1T-TiTe2 (space group P-3m1) (-1% biaxial strain in the (11-20) plane) was studied in r²SCAN+D3(BJ), where its εzz (z normal to the (11-20) plane) equals 0.456 %.

Within HSE06, Pb5SnSe6 (space group No. 164) (+1% biaxial strain in the (11-20) plane) is found to have an εzz (z normal to the (11-20) plane) of -0.708 %.

ordered CsLaTe0.5Se1.5 (space group No. 156) (+3% biaxial strain in the (11-20) plane) was studied in HSE06, where its εzz (z normal to the (11-20) plane) equals -1.775 %.

Zr3O (space group R-3c) (+2% biaxial strain in the (11-20) plane) was studied in r2SCAN, where its εzz (z normal to the (11-20) plane) equals -2.035 %.

Within r2SCAN, ZrMo2SiC4 (space group No. 156) (+0.5% biaxial strain in the (11-20) plane) is found to have an εzz (z normal to the (11-20) plane) of -0.447 %.

Within HSE06, ordered Cd0.125Zn0.875O (space group No. 156) (+1% biaxial strain in the (11-20) plane) is found to have an εzz (z normal to the (11-20) plane) of -1.071 %.

Within r2SCAN, Ti3Al (space group P63/mmc) (+1% biaxial strain in the (11-20) plane) is found to have an εzz (z normal to the (11-20) plane) of -0.758 %.

ordered Pb2MgSe2.5Te0.5 (space group No. 164) (+2.4% biaxial strain in the (11-20) plane) was studied in HSE06, where its εzz (z normal to the (11-20) plane) equals -1.943 %.

Within r2SCAN, Mg2ZrTiO6 (space group R3) (-1.2% biaxial strain in the (11-20) plane) is found to have an εzz (z normal to the (11-20) plane) of 0.897 %.

Within r²SCAN+rVV10, HfZrSnTe6 (space group No. 156) (+1.6% biaxial strain in the (11-20) plane) is found to have an εzz (z normal to the (11-20) plane) of -0.650 %.

In5AlP4As2 (space group P3m1) (+1% biaxial strain in the (11-20) plane) was studied in HSE06, where its εzz (z normal to the (11-20) plane) equals -0.644 %.

Within r2SCAN, BeCu4S5 (space group R3m) (-1% biaxial strain in the (11-20) plane) is found to have an εzz (z normal to the (11-20) plane) of 1.107 %.

ordered Mg0.25Hg0.75S (space group No. 160) (+1.5% biaxial strain in the (11-20) plane) was studied in r2SCAN, where its εzz (z normal to the (11-20) plane) equals -1.537 %.

corundum-type Mg4Ta2O9 (+2% biaxial strain in the (11-20) plane) was studied in PBEsol, where its εzz (z normal to the (11-20) plane) equals -1.440 %.

Within HSE06, NaCaLuH6 (space group No. 174) (+1.6% biaxial strain in the (11-20) plane) is found to have an εzz (z normal to the (11-20) plane) of -0.813 %.

Ta2V3W (space group No. 166) (+2% biaxial strain in the (11-20) plane) was studied in r2SCAN, where its εzz (z normal to the (11-20) plane) equals -1.988 %.

Within r2SCAN, Ir2Ni (space group No. 164) (-1.5% biaxial strain in the (11-20) plane) is found to have an εzz (z normal to the (11-20) plane) of 1.022 %.

Within r2SCAN, ordered Sn0.5Ge0.4375Si0.0625 (space group No. 156) (+1.5% biaxial strain in the (11-20) plane) is found to have an εzz (z normal to the (11-20) plane) of -0.930 %.

Within r2SCAN, MoN (space group No. 194) (-1.5% biaxial strain in the (11-20) plane) is found to have an εzz (z normal to the (11-20) plane) of 1.104 %.

Within r2SCAN, MoSiGe (space group No. 153) (+0.75% biaxial strain in the (11-20) plane) is found to have an εzz (z normal to the (11-20) plane) of -0.385 %.

Within r2SCAN, InAlWO6 (space group No. 163) (+2.4% biaxial strain in the (11-20) plane) is found to have an εzz (z normal to the (11-20) plane) of -1.728 %.

Cu6Hf2TaAs6 (space group No. 162) (-3% biaxial strain in the (11-20) plane) was studied in r2SCAN, where its εzz (z normal to the (11-20) plane) equals 3.211 %.

trigonal BaSi2 (space group P-3m1) (+1.5% biaxial strain in the (11-20) plane) was studied in r2SCAN, where its εzz (z normal to the (11-20) plane) equals -0.681 %.

Within PBEsol, CoPtNi (space group No. 156) (+3% biaxial strain in the (11-20) plane) is found to have an εzz (z normal to the (11-20) plane) of -1.734 %.

Within PBEsol, Ga2Al4AsBi5 (space group No. 156) (+1% biaxial strain in the (11-20) plane) is found to have an εzz (z normal to the (11-20) plane) of -0.742 %.